First-principles data

Within r2SCAN+rVV10, O4 Ta1 V1 [No. 109] is found to have a theoretical density of 7.47 g/cm³, an energy relative to competing phases of -35 meV/atom and a cohesive energy E$_c$ of 7.10 eV/atom.
Within DFT (PBEsol), La3Ni3Zn [Cmcm] is found to have a theoretical density of 7.74 g/cm³, an energy relative to competing phases of -2 meV/atom and a D(E$_F$) of 0.82 per eV per atom.
Cu3 Ga1 [No. 194] was studied in r2SCAN+rVV10, where its theoretical density equals 9.02 g/cm³, its energy relative to competing phases equals -4 meV/atom, its cohesive energy E$_c$ equals 3.97 eV/atom and its D(E$_F$) equals 0.30 per eV per atom.
Within r2SCAN meta-GGA, double perovskite tricalcium tungstate is found to have a theoretical density of 5.18 g/cm³, an energy relative to competing phases of 8 meV/atom and a cohesive energy E$_c$ of 6.19 eV/atom.